Calculated properties

r²SCAN+rVV10 predicts that HfBr4 adsorbed on Ru(0001), with a full layer of H in fcc hollows (coverage 0.99 per nm², intact) has a net Bader charge on the adsorbate of 0.00 e and a work function change on adsorption of -0.07 eV.

HSE06 gives indium replacing silicon (In(Si)) in zircon-type HfSiO4 (remark: a charge may not be stable; the carriers may be the host's own; the host's gap may be too narrow; not checked against measurements) a transition level above valence band (+3/+2) of 0.22 eV and a transition level below conduction band (+3/+2) of 7.00 eV.

transition-state theory on r²SCAN+rVV10 predicts that the reaction [I]* + Hf(NMe2)4 → NMe2* + [I]Hf(NMe2)3 (Hf(NMe2)4 = tetrakis(dimethylamido)hafnium) at a full inhibitor layer of iodoethane (bound by EtI → C2H4* + I* + ½ H2; 2.7 per nm²) on clean W(110) (10 Pa gas pressure, 1.48 nm² cell) (remark: not checked against measurements; an unconfirmed saddle; the separated products may be too high; with estimated vibrations) has a log10 of the net rate per site in s⁻¹, ignoring competing reactions (150 °C) of -15.7, a log10 of the net rate per site in s⁻¹, ignoring competing reactions (250 °C) of -14.0 and a log10 of the net rate per site in s⁻¹, ignoring competing reactions (350 °C) of -12.8.

r²SCAN gives GaN (P63mc) with Cd on 2.08% of the Ga sites (9.2×10²⁰ cm⁻³) (periodic array of neutral dopants, at the undoped r2SCAN lattice, no spin-orbit coupling) (remark: the same calculation in HSE06 missed its lab check) a rise of the absorption edge (undoped host with as many holes in rigid bands) of 0.229 eV, an optical effective mass (undoped host with as many holes in rigid bands) of 1.46 m_e and a unscreened plasma energy (undoped host with as many holes in rigid bands) of 0.931 eV.

r²SCAN+rVV10 gives In-doped wurtzite AlN with In on 16.7% of cation sites, confined to alternate (0001) planes (unstrained Al40In8N48 supercell) an effective coordination number of Al of 4.0, a mean bond length of Al of 1.902 Å, an effective coordination number of In of 4.0, a mean bond length of In of 2.104 Å, an effective coordination number of N of 3.8 and a mean bond length of N of 1.919 Å.

r²SCAN gives cleavage through a sheet of As on Rh sites in the (111) plane of cubic Rh in Fm-3m (As in the uncleaved crystal, As areal density 4.0 nm⁻², i.e. 1 per 4 primitive 2D cells, uncharged cell, interlayer spacing 2.19 Å at the cut) a Bader charge of As of 0.21 e, a shortest As-Rh distance of 2.689 Å and an expansion normal to the sheet of 0.04 Å.

LC-ωPBE-D3(BJ)/SMD//B3LYP-D4 predicts that the attack of aqueous OH⁻ on the SiGe cluster model Ge(GeH3)(SiH3)(OH)-GeH3 with cleavage of the Ge–Ge bond (associative pathway, 3 additional explicit waters, etchant concentration 1 mol/L) (remark: this method missed its lab check) has a Gibbs energy of the reactant complex relative to the separated reactants (25 °C) of 15.1 kJ/mol, a Gibbs energy of the first transition state relative to the separated reactants (Ge-O forms and H transfer, 25 °C) of 36.5 kJ/mol, a Gibbs energy of the first intermediate relative to the separated reactants (adduct, 25 °C) of 36.4 kJ/mol, a Gibbs energy of the second transition state relative to the separated reactants (Ge-Ge breaks, 25 °C) of 86.6 kJ/mol, a Gibbs energy of the second intermediate relative to the separated reactants (with the bond broken and a new group on the center, 25 °C) of 74.7 kJ/mol and a Gibbs energy of the third transition state relative to the separated reactants (H transfer, 25 °C) of 92.5 kJ/mol.

r²SCAN ΔSCF predicts that an In atom (with a share of the trapped electrons; neighbours O at 2.21 and 2.41 Å; nearest metal Zn at 3.42 Å; 3.1 Å from the defect) at interstitial H (charge -1; as a hydroxyl; nearest metals Ga at 2.4 Å, In at 2.5 Å, In at 2.7 Å, In at 2.9 Å and In at 3.1 Å) in am-InGaZnO4 (remark: not checked against measurements; a learned potential made the glass; metals trap two of the electrons, and in HSE06 such forms are almost never as stable as charge +1; includes a lasting rearrangement of the glass; without the cell's charged background, about 0.2 eV higher per unit of positive charge) has a core-level In 3d binding-energy shift (relative to its element's mean in the defect-free film) of -0.27 eV.

DD-PBE0 on HSE06 geometries gives a titanium-site vacancy (V(Ti)) in rutile (TiO2) (charge -1, spin 1/2, about C1 symmetry, nucleus: O with 3 Ti at 1.95 to 1.97 Å, 3.45 Å from the atom with the most spin) (remark: this charge is never the stable one; the state is in doubt) an isotropic ¹⁷O hyperfine coupling a of -5.56 MHz, an axial ¹⁷O hyperfine coupling b (A∥ = a + 2b) of -3.59 MHz, a quadrupole coupling eQVzz/h of ¹⁷O of 1.63 MHz and a net spin on the atom (in its Voronoi cell) of 0.020 electrons.

LAK + Landauer transport gives Ni substituting for Al at the Σ5 (210)[001] symmetric tilt grain boundary in CsCl-type NiAl (1.36 solute atoms per nm²) (remark: the same calculation in r2SCAN missed its lab check on pure metals' clean boundaries; may not be converged) a specific resistance added to the clean boundary's of 0.055 fΩ m², a specific resistance of 0.906 fΩ m², a mean electron reflection probability of 47.9 % and a Landauer conductance per area of 0.5285 ×10¹⁵ S/m².

transition-state theory on ωB97M-V//r²SCAN+rVV10 predicts that the reaction Ru(C6H6)(chd·H)* + H2 → RuH(C6H6)* + chd·H2 on amorphous Si3N4 with 4.3 NH2 and 4.3 NH per nm², carrying the product of N-H* + Ru(C6H6)(chd) → N-Ru(C6H6)(chd·H)* (10 Pa gas pressure, 1.16 nm² cell) (remark: not checked against measurements; a lower path may exist; a spin crossing wasn't calculated; its edge-sharing tetrahedra may be unusually reactive; one patch of a glass that a learned potential made; other bonds change too; the precursor's own reaction is doubtful; the product can fall back, so it assumes a further step that takes 1 s; the slab has a lower form; with estimated vibrations) has a log10 of the net rate per site in s⁻¹, ignoring competing reactions (150 °C) of -4.8, a log10 of the net rate per site in s⁻¹, ignoring competing reactions (250 °C) of -5.9, a log10 of the net rate per site in s⁻¹, ignoring competing reactions (350 °C) of -5.1 and a log10 of the net rate per site in s⁻¹, ignoring competing reactions (450 °C) of -3.4.

(RPA+rSE)@PBEsol//r²SCAN+rVV10 predicts that the reaction OH(surface) + HF(g) → F(surface) + H2O(g) on F-substituted, OH-terminated amorphous SiO2 (rearranged, 0.7 OH nm⁻² replaced) (1.45 nm² supercell) (remark: not checked against measurements; one patch of a glass that a learned potential made) has a mean reaction energy (from zero up to this coverage) of -0.40 eV.

RPBE predicts that Al at the Mo(110)/TaN(0001) coincidence interface with Ta-terminated WC-type TaN (one solute per 1.05 nm² of interface, lattice-matched at 15:14 surface cells with a 0.4° twist, mismatch strain of 1.4% and -0.7% taken up by TaN) (remark: the same calculation in r2SCAN missed its lab check; an idealized interface, with no sites tried inside the TaN) has a Rice-Wang change in the work of separation per solute atom (negative if embrittling) (solute on the TaN fracture surface) of 0.34 eV.

RPBE//rev-vdW-DF2 predicts that C2 on N-terminated ε-TaN(10-11) (remark: the same calculation in rev-vdW-DF2 missed its lab check) has a formation energy (against CH4(g) and H2(g)) of 3.04 eV.

PBE0-D3(BJ)/SMD//B3LYP-D4 gives the aqueous cleavage of the Si-N bond of Si(OH)3-NHSiH3 (a cluster model of silicon nitride) by acetic acid (3 further explicit waters, etchant at 1 mol/L, associative path) (remark: this method missed its lab check) a Gibbs energy of the reactant complex relative to the separated reactants (25 °C) of 13.3 kJ/mol, a Gibbs energy of the first transition state relative to the separated reactants (Si-O forms, 25 °C) of 46.3 kJ/mol, a Gibbs energy of the intermediate relative to the separated reactants (adduct, 25 °C) of 20.5 kJ/mol, a Gibbs energy of the second transition state relative to the separated reactants (Si-N breaks, 25 °C) of 40.0 kJ/mol and a Gibbs energy of the product complex relative to the separated reactants (25 °C) of 0.7 kJ/mol.

r²SCAN+rVV10 gives V-doped m-ZrO2 (space group P21/c), 12.5% V and 3.12% charge-compensating vacancies on the cation sites (fully relaxed, single Zr27V4O64 SQS) a monoclinic angle of 97.9 degrees and a volume per cation site of 34.78 Å³.